1. strontium vanadium oxide SrV₃O₇ (#59), Fe replacing vanadium (10-fold site), sublattice concentration 1/12: DFT-HSE06 (remark: doubtful) computed maximum gap around the Fermi energy 2.041 eV
2. Nb₂Pt₃S₈Se₂ (#164), As replacing Se, sublattice concentration 1/6: HSE06+D3(BJ) mean density of states in a window of roughly ±0.4 eV centred on EF 0.285 states/eV per atom
3. InAl₄As₃Sb₂ (#5), (100) surface, 18.8 Å slab: MVS computed min. direct gap 1.061 eV
4. lead gold iodide Pb₂AuI₇ (#2), (100) surface, 17.3 Å slab: PBEsol+D3(BJ) CBM depth below vacuum 4.81 eV